Within DFT-PBEsol, IrBiSb (space group #14) is found to have a lowest optical phonon frequency at Γ (imaginary shown as negative) of 56.32 1/cm.
a (10-10)-oriented MnNi5 surface (space group #189) (11.1 Å film) was studied in DFT-PBEsol, where its γ_surf equals 2.8 J/m2.
Within r2SCAN+rVV10, MoF5 (space group #15) is found to have a largest local magnetic moment (spin contribution) of 0.585 μB.
Pd3In2As (space group #36) was studied in HISS, where its calculated band gap equals 0.0 eV.
Within DFT-PBEsol, W replacing Ti (next to 1 Rh and 12 Ti) in Ti5Rh (space group #123) (1 in 20) is found to have an energy of substitution of 0.1 eV.
A neutral S-on-Pb antisite defect (next to 5 S and 1 Se) in Pb4S3Se (space group #42) (32-atom cell, from the pure elements) was studied in DFT-r2SCAN, where its formation energy E_f equals 3.2 eV.
InGaSb2 (space group #6) was studied in DFT-HSE06, where its calculated largest gap near E_F equals 0.273 eV and its calculated E_gap (HOMO-LUMO) equals 0.273 eV. Experiment gives Ga0.5In0.5Sb (alloy, F-43m) a band gap of 0.43 eV.
Zr4Mo4Si3Ge (space group #6) was studied in r2SCAN+SOC (remark: doubtful: it includes the strain energy of another functional's geometry), where its mixing energy relative to ZrMoSi and ZrMoGe in the Pnma structure equals -0.670 meV/atom.
Within DFT-r2SCAN, a neutral F vacancy (4-fold site) in Fr3LuF6 (space group #87) (30-atom cell) is found to have a mean radial displacement of the defect's first coordination shell (positive outward) of 0.145 Å and a displacement d_max of the most displaced host atom of 0.242 Å.
Co substituting for Bi in SrBi2O6 (space group P-31m) (1 in 6) was studied in DFT (LDA) (remark: doubtful: it includes the strain energy of another functional's geometry), where its energy of substitution equals 1.4 eV.
Neutral F in an interstitial position in NaFeAlH6 (space group #149) (72-atom cell) was studied in r2SCAN+rVV10 (remark: doubtful: the cell's symmetry or starting geometry may have kept it from a lower structure), where its largest local magnetic moment (spin contribution) equals 0.150 μB.
a (10-10)-oriented W6Ag surface (space group #148) (10.3 Å film) was studied in HISS, where its density of states within about 0.2 eV of the Fermi energy equals 0.481 states/eV per atom.